Computed values

With Meep, on r²SCAN with the gap of HSE06, we obtain for MnZr4(PO4)6 (space group R-3, no. 148) a wire-grid extinction ratio at 248 nm of 0.0 dB and a wire-grid transmittance at 248 nm of 99 %. Calculations on MgHgZn2S4 (space group I-42m) with r²SCAN+rVV10 yield a density of 4.67 g/cm³, an energy above competing phases of 40 meV/atom and a cohesive energy of 3.20 eV/atom.